Computed values

Crystal & Symmetry & Case & Theory & Result \\
\hline
Pb2ZrTiO6 & Imm2 & - & SevenNet-0 (machine-learned potential) & highest Gamma-point phonon wavenumber of the calculated cell 760.4 cm-1; formation energy referenced to the Amm2 phases of PbZrO$_3$ and PbTiO$_3$ 6.898 meV/atom \\
ordered GeSe$_{0.5}$S$_{0.5}$ & - & nanosheet & PBE & highest Gamma-point phonon wavenumber of the calculated cell 308.9 cm-1; mixing enthalpy ΔH$_{mix}$ with respect to GeSe and GeS in the same 2D structure 4.533 meV/atom \\
ordered ZnTe$_{0.5}$S$_{0.5}$ & P$\bar{4}$m2 & - & PBE+U+D3(BJ) & highest Gamma-point phonon wavenumber of the calculated cell 274.8 cm-1; formation energy referenced to the F$\bar{4}$3m phases of ZnTe and ZnS 59.60 meV/atom \\
ordered ZnSe$_{0.75}$S$_{0.25}$ & P$\bar{4}$3m & - & rev-vdW-DF2 & highest Gamma-point phonon wavenumber of the calculated cell 288.9 cm-1; formation energy referenced to the F$\bar{4}$3m phases of ZnS and ZnSe 4.867 meV/atom \\